First-principles data

r2SCAN with HSE06 band edges predicts that the point defect Nb_{Si} in zircon (ZrSiO4) (with the pure elements as reservoirs) (remark: not converged with the cell's size; not checked against measurements) has a defect formation energy at mid-gap of 2.00 eV and a stable charge state q at midgap E_F of 1 e.
rev-vdW-DF2//r2SCAN+rVV10 predicts that tetrakis(dimethylamido)hafnium adsorbed on a full inhibitor layer of butanal (bound by butanal → C4H7O* + ½ H2; 5.9 per nm²) on clean Mo(110) surface (1.54 nm² cell) (remark: not checked against measurements) has an adsorption energy of the intact molecule, negative when bound of -0.52 eV.
transition-state theory on optB88-vdW//r2SCAN+rVV10 gives tricarbonyl(trimethylenemethane)ruthenium adsorbed on a full inhibitor layer of iodoethane (bound by EtI → C2H4* + I* + ½ H2; 2.5 per nm²) on clean Ru(0001) surface (1.57 nm² cell, gas at 10 Pa) (remark: not checked against measurements; with estimated vibrations) a log10 of the equilibrium fractional coverage by the intact molecule at 250 °C, ignoring reactions of -7.5.
ωB97M-V/C-PCM//B3LYP-D4 predicts that the aqueous cleavage of the Si-O bond of Si-OH at a corner of the cube Si8O12, whose other corners bear H (a cluster model of SiO2) by HF2⁻ (3 further explicit waters, etchant at 1 mol/L, associative path) (remark: this method missed its lab check) has a relative Gibbs energy of the pre-reactive complex (25 °C, separated reactants as zero) of 19.9 kJ mol⁻¹, a free energy of the adduct intermediate relative to the isolated reactants at 25 °C of 11.8 kJ mol⁻¹, a Gibbs energy at 25 °C of the second transition state, where the silicon–oxygen bond breaks, referenced to infinitely separated reactants of 59.8 kJ mol⁻¹ and a G_rel of the product complex (25 °C, reference: infinitely separated reactants) of -24.6 kJ mol⁻¹.
harmonic transition-state theory on optB88-vdW//rev-vdW-DF2 predicts that loss of one I atom from adsorbed SiI2N(CH3)2 to the surface, forming SiIN(CH3)2* and I*, on Si-terminated Mo3Si(110) (remark: the same calculation in rev-vdW-DF2 missed its lab check on barriers; the saddle has no imaginary mode on a rigid slab) has a log₁₀ of the forward rate constant k_f (s⁻¹) at 200 °C of 10.6, a log₁₀ of the forward rate constant k_f (s⁻¹) at 300 °C of 10.8, a log₁₀ of the forward rate constant k_f (s⁻¹) at 400 °C of 11.0 and a log10 of the reverse rate constant in s⁻¹ at 300 °C, per site at unit coverages of 12.1.
LAK on r2SCAN geometries gives an O atom (bonded to 3 In; to 4 In without the defect; 3.60 Å from the defect) at interstitial H (charge -1; as H on metal; nearest metals In at 1.8 Å, In at 2.2 Å, In at 2.8 Å, In at 3.4 Å and In at 3.5 Å) in In2O3 with an amorphous structure (remark: such values missed their lab check; a learned potential made the glass; usually not the lowest form at this charge; the sign means little, as η is near 1) a ¹⁷O quadrupole coupling C_Q (eQV_zz/h) of 3.23 MHz.
ωB97X-D3(BJ) predicts that gaseous SiH(NH2)3⁺ (doublet, cation of: triaminosilane) has a net Hirshfeld charge on the Si atom of 0.56 e, a Hirshfeld atomic charge of the terminal H on the Si centre of -0.03 e, a minimum Hirshfeld fragment charge q(NH₂) of one amido ligand of 0.03 e, a most positive Hirshfeld (stockholder) charge on any NH₂ ligand of 0.21 e, a Hirshfeld spin population on the Si atom of 0.02 and a Hirshfeld spin density on the terminal H of the central Si atom of 0.00.
transition-state theory with Eckart tunneling on r2SCAN-D4//ωB97X-D3(BJ) gives the gas-phase reaction Si(CH3)3(NHSi(CH3)3) + cyclo[NHSiH2NHSiH2] → Si(CH3)3(cyclo[NSiH2NHSiH2]) + Si(CH3)3(NH2) (second reactant: a molecular model of a silazane ring of two Si; surface modeled: silicon nitride) (remark: not checked against measurements; a structure keeps a stray imaginary mode) a base-10 logarithm of the limiting high-pressure rate constant k_∞ in cm³ molecule⁻¹ s⁻¹ at 100 °C of -35.5, a base-10 logarithm of the limiting high-pressure rate constant k_∞ in cm³ molecule⁻¹ s⁻¹ at 200 °C of -31.5, a base-10 logarithm of the limiting high-pressure rate constant k_∞ in cm³ molecule⁻¹ s⁻¹ at 300 °C of -28.9 and a base-10 logarithm of the limiting high-pressure rate constant k_∞ in cm³ molecule⁻¹ s⁻¹ at 400 °C of -27.0.
r2SCAN+rVV10 predicts that the reaction [C5H7O2]* + Ta(NMe2)5 → NMe2* + [C5H7O2]Ta(NMe2)4* (Ta(NMe2)5 = pentakis(dimethylamido)tantalum) at a full inhibitor layer of acetylacetone (enol) (bound by Hacac → C5H7O2* + ½ H2; 2.7 per nm²), less one molecule per cell, on clean Cu(111) surface (1.48 nm² cell) (remark: not checked against measurements; from a constrained structure, not a true saddle) has an energy of the transition state with respect to the separated reactants of -0.10 eV and an activation energy from the adsorbed state of 0.94 eV.
ωB97M-V/SMD//B3LYP-D4 gives the first intermediate in the aqueous cleavage of the Si-Ge bond of SiH(GeH3)2-GeH3 (a cluster model of SiGe) by water (3 further explicit waters, in pure water, associative path; at this point: adduct) a Si-Ge WBO (bond to leaving group) of 0.64, a q_IAO(central Si) of 0.51 e, a leaving Ge atom charge (IAO) of -0.07 e and a Si-O Wiberg bond order (new bond) of 0.41.
transition-state theory on HSE06-D3(BJ)//r2SCAN+rVV10 predicts that the reaction O-H* + HfCl4 → O-HfCl3* + HCl at a full inhibitor layer of acetylacetone (enol) (bound by Hacac + OH* → C5H7O2* + H2O; 3.1 per nm²), less one molecule per cell, on amorphous Ta2O5 with 4.7 OH per nm² (1.27 nm² cell, gas at 10 Pa) (remark: not checked against measurements; from a constrained structure, not a true saddle; one patch of a glass that a learned potential made; the slab has a lower form; with estimated vibrations) has an activation energy of the reaction from the adsorbed state, from the local Arrhenius slope at 250 °C of 0.84 eV, a log10 of the rate constant from the adsorbed state in s⁻¹ at 250 °C of 5.0, a log10(k_−1/s⁻¹) for the reverse step at 250 °C of 11.6 and a log10 of the reactive uptake coefficient at 250 °C of 0.0.
transition-state theory with Eckart tunneling on CCSD(T)//ωB97X-D3(BJ) predicts that the bimolecular gas-phase insertion step SiH2 + AlF3 → Al(SiH2F)F2 (remark: the same calculation in ωB97M-V missed its lab check on rates; in ωB97M-V at 300 °C it's limited by collisions, so only an upper bound; overstated, as the saddle lies below the reactants; may be far slower at low pressure) has a base-10 logarithm of the limiting high-pressure rate constant k_∞ in cm³ molecule⁻¹ s⁻¹ at 100 °C of -9.3, a base-10 logarithm of the limiting high-pressure rate constant k_∞ in cm³ molecule⁻¹ s⁻¹ at 200 °C of -9.3, a base-10 logarithm of the limiting high-pressure rate constant k_∞ in cm³ molecule⁻¹ s⁻¹ at 300 °C of -9.2 and a base-10 logarithm of the limiting high-pressure rate constant k_∞ in cm³ molecule⁻¹ s⁻¹ at 400 °C of -9.2.
DFT-r2SCAN gives one N atom replacing one O atom in amorphous Ga-Zn oxide (Ga:Zn atomic ratio 5:1) (at an O site originally bonded to Ga at 1.81 Å, Ga at 1.84 Å, Zn at 2.08 Å) (remark: a learned potential made the glass; not checked against measurements, and a related check on crystals missed; a single hole may be bound too weakly; one site in one model) a (+1/0) defect level below the bottom of the conduction band of 1.74 eV, a (0/−1) defect level below the bottom of the conduction band of 1.07 eV, a (+1/0) defect level above the top of the valence band of 0.41 eV and a (0/−1) defect level above the top of the valence band of 1.08 eV.
r2SCAN+rVV10//rev-vdW-DF2 predicts that *Al(CH3)2Cl + *IrCl(CO)3 → *Al(CH3)2Cl2 + *Ir(CO)3 on the mixed Al/Ir-terminated IrAl(110) surface (remark: the same calculation in rev-vdW-DF2 missed its lab check; only an estimate, as no saddle converged; further bonds break past the saddle) has an activation barrier with respect to the separately adsorbed reactants of 1.41 eV.
rev-vdW-DF2//r2SCAN+rVV10 predicts that the etch reaction ZnCl2(s) + 2 HCOOH(g) → Zn(HCOO)2(g) + 2 HCl(g) of ZnCl2 (bulk) (Pna21) (remark: only r2SCAN+rVV10 has a lab check's verdict) has an overall ΔE per removed atom of 2.17 eV.
DFT-HSE06 gives the point defect V_{O} in β-Ga2O3 (on the O site with 3 Ga neighbours at a mean 1.91 Å, net spin 0 μB at charge +2 and 1 μB at charge +1, in a metastable form at charge +2) (remark: one charge is never the lowest (negative U)) a (+2/+1) defect level above the top of the valence band of 3.15 eV and a (+2/+1) defect level below the bottom of the conduction band of 1.06 eV.
ωB97X-D3(BJ) predicts that gaseous CF3NO⁺ (doublet, cation of: trifluoronitrosomethane) has a per-atom F Hirshfeld charge of 0.06 e, a net Hirshfeld charge on the C atom of 0.39 e, a net Hirshfeld charge on the N atom of 0.23 e, a net Hirshfeld charge on the O atom of 0.20 e, a Hirshfeld spin density on each fluorine atom of 0.05 and a Hirshfeld spin population on the C atom of 0.16.
DFT-r2SCAN gives an O atom (bonded to 2 In and 2 Zn; 3.08 Å from the defect) at interstitial H (charge -1; as H on metal; nearest metals In at 1.8 Å, In at 2.1 Å, Zn at 2.3 Å, In at 3.2 Å and In at 3.3 Å) in amorphous 5:1:3 indium-gallium-zinc oxide (remark: such values missed their lab check; a learned potential made the glass; usually not the lowest form at this charge; includes a lasting rearrangement of the glass) a ¹⁷O quadrupole coupling C_Q (eQV_zz/h) of 1.32 MHz and a quadrupolar asymmetry parameter η_Q of 0.53.
ωB97M-V//ωB97X-D3(BJ) gives the gas-phase dissociation InHFCl → InFCl + H (remark: not checked against measurements) a BDE at 0 K of 2.91 eV.
RPBE//rev-vdW-DF2 predicts that the conversion of adsorbed CH2NC and adsorbed oxygen into adsorbed CHNC and adsorbed OH on Co(0001) (remark: not checked against measurements) has a reaction energy relative to isolated adsorbed species, without coadsorbate interactions of 0.57 eV.
RPBE//rev-vdW-DF2 predicts that the bond scission of adsorbed CH3CO that gives CH3C* and O* on nickel (111) (remark: not checked against measurements) has a reaction energy relative to isolated adsorbed species, without coadsorbate interactions of -0.42 eV.
transition-state theory with Eckart tunneling on PW6B95-D3(BJ)//ωB97X-D3(BJ) predicts that the gas-phase reaction HfCpCl3 + cyclo[OSiH2OSiH2OSiH2] → Hf(OSiH2OSiH2OSiH2(cyclo[CHCHCHCHCH]))Cl3 (second reactant: a molecular model of a siloxane ring of three Si; surface modeled: silica) (remark: not checked against measurements) has a base-10 logarithm of the limiting high-pressure rate constant k_∞ in cm³ molecule⁻¹ s⁻¹ at 100 °C of -41.0, a base-10 logarithm of the limiting high-pressure rate constant k_∞ in cm³ molecule⁻¹ s⁻¹ at 200 °C of -35.7, a base-10 logarithm of the limiting high-pressure rate constant k_∞ in cm³ molecule⁻¹ s⁻¹ at 300 °C of -32.3 and a base-10 logarithm of the limiting high-pressure rate constant k_∞ in cm³ molecule⁻¹ s⁻¹ at 400 °C of -29.8.
DFT-r2SCAN gives the Σ19 (331)[1-10] STGB in fcc Ag a radius of the largest interstitial hole, to the nearest nucleus of 2.31 Å.
DFT-r2SCAN gives missing O atom near the interface of amorphous HfO2 with amorphous SiO2 (1.5 Å into the amorphous SiO2 from interface 1, total charge +1, reaction: H in the O vacancy → the vacancy + H on a nearby anion) (remark: one path at one site in one model; more than one step, with one saddle converged; not checked against measurements) an activation barrier in the forward direction of 2.55 eV and a reverse barrier of 0.45 eV.